When NaI3O8 (P-4) is calculated with the RPA on formation and cohesion (on r2SCAN's orbitals), the E_coh (RPA) is 2.55 eV/atom and the RPA formation energy is -0.53 eV/atom.